Simulation summary

[SCAN+rVV10] MoW4Nb3 [I4/mmm, no. 139], I4/mmm order with 50% unlike pairs (remark: doubtful: it includes the strain energy of another functional's geometry): ΔE relative to the P4/mmm configuration = -1.705 meV atom⁻¹
[LDA] NiFe2Hf3 [I4/mmm, no. 139], I4/mmm order with 67% unlike pairs (remark: doubtful: it includes the strain energy of another functional's geometry): ΔE relative to the P4/mmm configuration = 2.551 meV atom⁻¹
[r2SCAN] TlMoOF2 [P4/mmm, no. 123], Pmmm order (remark: doubtful: it includes the strain energy of another functional's geometry): ΔE relative to the P4/mmm configuration = 8.692 meV atom⁻¹
[r2SCAN] KAcCl4 [Fd-3m]: ΔE relative to the P4/mmm configuration = 40.80 meV atom⁻¹
[LAK] PtCsFrH2 [I4mm, no. 107] (remark: doubtful: it includes the strain energy of another functional's geometry): ΔE relative to the P4/mmm configuration = -0.265 meV atom⁻¹
[HSE06] BiPd6Pb [Cmmm, no. 65], Cmmm order (remark: doubtful: it includes the strain energy of another functional's geometry): ΔE relative to the P4/mmm configuration = -0.004 meV atom⁻¹
[OFR2] GaInAs2 [Imma, no. 74] (remark: doubtful: it includes the strain energy of another functional's geometry): ΔE relative to the P4/mmm configuration = -15.83 meV atom⁻¹
[HSEsol] Al4CuIr3 [I4/mmm, no. 139], I4/mmm order with 50% unlike pairs (remark: doubtful: it includes the strain energy of another functional's geometry): ΔE relative to the P4/mmm configuration = 4.562 meV atom⁻¹
[r2SCAN] Mn3Ta2Hf [I4/mmm, no. 139], I4/mmm order with 67% unlike pairs (remark: doubtful: it includes the strain energy of another functional's geometry): ΔE relative to the P4/mmm configuration = 2.407 meV atom⁻¹
[mBEEF] FeMn3Ti4 [I4/mmm, no. 139], I4/mmm order with 50% unlike pairs (remark: doubtful: it includes the strain energy of another functional's geometry): ΔE relative to the P4/mmm configuration = -1.282 meV atom⁻¹
[SCAN] Al2GaCo3 [I4/mmm, no. 139], I4/mmm order with 67% unlike pairs (remark: doubtful: it includes the strain energy of another functional's geometry): ΔE relative to the P4/mmm configuration = -3.768 meV atom⁻¹
[BEEF-vdW] PdHgIn4 [Fd-3m] (remark: doubtful: it includes the strain energy of another functional's geometry): ΔE relative to the P4/mmm configuration = 1.733 meV atom⁻¹